Computed values

formula; space group; case; functional; work function [eV]
TiRhPtZn; I-4m2, #119; (100) surface plane, 8.0 Å film; HSE; 4.5
BiTeSe4; P2/m; sheet, 4 layers; LDA; 5.7